DFT results

orthorhombic Y2HgOsO8 [No. 65] was studied in r2SCAN meta-GGA, where its nearest-neighbour Os–O distance equals 1.84 Å, its nearest-neighbour Hg–O distance equals 2.00 Å and its nearest-neighbour Y–O distance equals 2.21 Å.

Within r2SCAN+U, monoclinic Li2Cu2(SO4)3 [No. 15] is found to have a nearest-neighbour S–O distance of 1.45 Å, a nearest-neighbour Cu–O distance of 1.95 Å and a nearest-neighbour Li–O distance of 2.00 Å.

Within r2SCAN meta-GGA, orthorhombic Y3Ag4Zn2 [No. 38] is found to have a nearest-neighbour Ag–Zn distance of 2.69 Å, a shortest Ag–Ag distance of 2.84 Å and a nearest-neighbour Y–Ag distance of 2.97 Å.

orthorhombic CaPd5Sb2 [No. 71] was studied in r2SCAN meta-GGA, where its nearest-neighbour Pd–Sb distance equals 2.57 Å and its nearest-neighbour Ca–Sb distance equals 3.29 Å.

Within r2SCAN meta-GGA, tetragonal SrRhPdGe2 [No. 119] is found to have a nearest-neighbour Pd–Ge distance of 2.49 Å, a nearest-neighbour Rh–Ge distance of 2.49 Å and a nearest-neighbour Sr–Ge distance of 3.33 Å.

Within r2SCAN meta-GGA, tetragonal ZrNiPt2 [No. 123] is found to have a nearest-neighbour Ni–Pt distance of 2.78 Å and a nearest-neighbour Zr–Pt distance of 2.78 Å.

Within r2SCAN meta-GGA, hexagonal KNpO2(CO3) [No. 194] is found to have a nearest-neighbour C–O distance of 1.28 Å, a nearest-neighbour Np–O distance of 1.82 Å and a nearest-neighbour K–O distance of 3.01 Å.

tetragonal ordered Hf1.5Zr0.5Ru [No. 123] was studied in r2SCAN meta-GGA, where its nearest-neighbour Hf–Ru distance equals 2.80 Å and its nearest-neighbour Hf–Zr distance equals 3.12 Å.

Within r2SCAN meta-GGA, YAl4 [Imma] is found to have a shortest Al–Al distance of 2.62 Å and a nearest-neighbour Y–Al distance of 3.08 Å.

Within r2SCAN meta-GGA, tetragonal Zr2InSb2 [No. 127] is found to have a nearest-neighbour Zr–Sb distance of 2.97 Å and a nearest-neighbour Zr–In distance of 3.01 Å.

orthorhombic Y7Pd2Te2 [No. 44] was studied in r2SCAN meta-GGA, where its nearest-neighbour Y–Pd distance equals 2.87 Å and its nearest-neighbour Y–Te distance equals 3.14 Å.

Within r2SCAN meta-GGA, orthorhombic SrRh2Zn5 [No. 71] is found to have a nearest-neighbour Rh–Zn distance of 2.42 Å and a nearest-neighbour Sr–Rh distance of 3.29 Å.

Ag8Te3Se [P1] was studied in r2SCAN meta-GGA, where its nearest-neighbour Ag–Se distance equals 2.64 Å and its nearest-neighbour Ag–Te distance equals 2.75 Å.

Within r2SCAN meta-GGA, WCr2Pt8 [Immm] is found to have a nearest-neighbour Cr–Pt distance of 2.62 Å and a nearest-neighbour W–Pt distance of 2.71 Å.

rhombohedral rubidium dichloroiodide [No. 166] was studied in r2SCAN+rVV10, where its nearest-neighbour I–Cl distance equals 2.55 Å and its nearest-neighbour Rb–Cl distance equals 3.52 Å.

monoclinic YbNp(PO4)2 [No. 5] was studied in r2SCAN meta-GGA, where its nearest-neighbour P–O distance equals 1.53 Å, its nearest-neighbour Yb–O distance equals 2.33 Å and its nearest-neighbour Np–O distance equals 2.42 Å.

monoclinic Sr2MgPt2Sn3 [No. 8] was studied in r2SCAN meta-GGA, where its nearest-neighbour Mg–Pt distance equals 2.71 Å, its nearest-neighbour Pt–Sn distance equals 2.76 Å and its nearest-neighbour Sr–Pt distance equals 3.17 Å.

Within r2SCAN meta-GGA, Y4GaSe3 [Pm-3m] is found to have a nearest-neighbour Y–Ga distance of 2.90 Å and a nearest-neighbour Y–Se distance of 2.90 Å.

tetragonal SrNiPdSi2 [No. 119] was studied in r2SCAN meta-GGA, where its nearest-neighbour Ni–Si distance equals 2.40 Å, its nearest-neighbour Pd–Si distance equals 2.40 Å and its nearest-neighbour Sr–Si distance equals 3.25 Å.

Within r2SCAN meta-GGA, rhombohedral Sm3Tb5N8 [No. 166] is found to have a nearest-neighbour Tb–N distance of 2.47 Å and a nearest-neighbour Sm–N distance of 2.51 Å.

Within r2SCAN meta-GGA, CaCuAgGa2 [I-4m2] is found to have a shortest Ga–Ga distance of 2.51 Å, a nearest-neighbour Ag–Ga distance of 2.53 Å, a nearest-neighbour Cu–Ga distance of 2.53 Å and a nearest-neighbour Ca–Ga distance of 3.28 Å.

Within r2SCAN+rVV10, Sr3ThS7 [Imm2] is found to have a shortest S–S distance of 2.09 Å, a nearest-neighbour Th–S distance of 2.79 Å and a nearest-neighbour Sr–S distance of 3.01 Å.

In4ICl3 [Cmmm] was studied in r2SCAN+rVV10, where its nearest-neighbour In–Cl distance equals 3.10 Å and its nearest-neighbour In–I distance equals 3.37 Å.

Within r2SCAN meta-GGA, Mn5Sb4 [P-6m2] is found to have a nearest-neighbour Mn–Sb distance of 2.52 Å and a shortest Mn–Mn distance of 2.69 Å.